DFT results

| formula | system | method | remark | result |
|---|---|---|---|---|
| atomic H adsorbed on Si(110), with one H on each top Si atom | coverage 0.80 per nm² | RPBE-D3//r²SCAN+rVV10 | not checked against measurements; at best metastable, as a reacted form is lower in r2SCAN+rVV10; a bond of the surface opens | adsorption energy (negative if bound) -0.99 eV; adsorption energy (against half a free H2 molecule) 1.29 eV |
| amorphous gallium-zinc oxide (1:2 Ga:Zn) | Ga atom (bonded to 4 O; 3.91 Å from the defect) at an O vacancy (charge +2; the missing O was bonded to 2 Ga and 2 Zn; nearest metals Ga at 2.1 Å, Zn at 2.4 Å, Zn at 2.8 Å, Ga at 3.0 Å and Zn at 3.4 Å) | LAK on r²SCAN geometries | such values missed their lab check; a learned potential made the glass; includes a lasting rearrangement of the glass | quadrupole coupling C_Q of ⁷¹Ga 23.8 MHz |
| O interstitial near the amorphous Al$_2$O$_3$/amorphous InGa$_3$Zn$_2$O$_8$ interface | 0.9 Å into the amorphous InGa3Zn2O8 from interface 2, bonded to 1 Al + 1 In + 1 O at charge +2, bonded to 1 Ga + 1 In + 1 Zn at charge -2 | DFT-HSE06 | one site in one model; a metastable level; the glass itself may hold the carrier; this method missed its lab check; includes rebonding | vertical level above valence band of amorphous InGa3Zn2O8 (charge +1 to 0) 2.84 eV; relaxation energy after the vertical transition (charge +1 to 0) 2.22 eV; mass-weighted displacement ΔQ between the charge states (+1/0) 13.8 amu^½ Å |
| InGaZnO$_4$ in a low-density amorphous state at 4.75 g/cm³ | In atom (bonded to 5 O at 2.06 to 2.37 Å), defect-free, quenched sample 6 | HSE06 on r²SCAN geometries | such values missed their lab check, which had only other elements; a learned potential made the glass | quadrupole coupling C_Q of ¹¹⁵In -182 MHz |
| gaseous AlCl(NMe2)⁻ | singlet, anion of: chloro(dimethylamido)aluminium | ωB97X-D3(BJ) | - | Hirshfeld charge on the Al atom -0.13 e; Hirshfeld charge on the Cl atom -0.42 e; Hirshfeld charge on the dimethylamido ligand -0.45 e |
| reaction TiCpCl3* + H* → TiCl3* + CpH* on N/Ti-terminated TiN(100) | - | harmonic transition-state theory on optB88-vdW//rev-vdW-DF2 | the same calculation in rev-vdW-DF2 missed its lab check on barriers; the saddle is only one stage's, and another may be higher; a lower minimum lies just before the saddle; DFT didn't follow the whole path | log10 of the forward rate constant in s⁻¹ (200 °C, per site at unit coverages) 10.5; log10 of the forward rate constant in s⁻¹ (300 °C, per site at unit coverages) 10.7; log10 of the forward rate constant in s⁻¹ (400 °C, per site at unit coverages) 10.9 |
| the reaction Al(CH3CH(CH2)CH3)(CH2CHCH2)* → Al(CH3CH(CH2)CH3)* + CH2CHCH2* on Al/Rh-terminated RhAl(110) | - | optB88-vdW//rev-vdW-DF2 | the same calculation in rev-vdW-DF2 missed its lab check | activation barrier from the adsorbed reactant 0.26 eV |
| gas-phase reaction TaF → Ta + F | - | a collision-limit estimate on ωB97M(2)//PBE0-D3(BJ) | not checked against measurements; spin-orbit coupling is treated only roughly | log10 of an upper bound on the high-pressure rate constant in s⁻¹ (200 °C) -46.5; log10 of an upper bound on the high-pressure rate constant in s⁻¹ (300 °C) -35.7; log10 of an upper bound on the high-pressure rate constant in s⁻¹ (400 °C) -28.1 |
| the gas-phase ion-pair formation e⁻ + SnFCl → SnCl⁺ + F⁻ + e⁻ | - | B2GP-PLYP-D3(BJ)//ωB97X-D3(BJ) | not checked against measurements | thermochemical threshold energy at 0 K 8.83 eV |
| perovskite SrTiO3 with 4 Ca for Sr in 8 formula units | one quasi-random cell, (001) film at -3% biaxial strain, space group P42mc, pseudocubic axes a ≤ b | r²SCAN+rVV10 | this method missed its lab check; the perovskite cell's tilts and polarity may come from its cation order; for one orientation of the dopants; the cell is polar, so this may be a frozen ferroelectric's response; r2SCAN+rVV10 missed a lab check of how strain shifts anatase's soft mode; omits the quantum motion that keeps real SrTiO3 non-polar | soft-mode frequency along a 96 cm-1; soft-mode frequency along b 96 cm-1; soft-mode frequency along c 55 cm-1; soft-mode share of the ionic permittivity along a 0.20; soft-mode share of the ionic permittivity along b 0.20; soft-mode share of the ionic permittivity along c 0.43 |
| AsHI⁺ + H + 2e⁻ channel in electron ionization of gaseous AsH$_2$I | - | B2GP-PLYP-D3(BJ)//ωB97X-D3(BJ) | not checked against measurements | thermochemical threshold energy at 0 K 11.26 eV |
| rutile tin(IV) oxide | O$_{i}$, charge +1, spin 1/2, about C1 symmetry | r²SCAN on HSE06 geometries | - | net spin on all the O atoms 1.00 electrons; net spin on all the Sn atoms 0.00 electrons |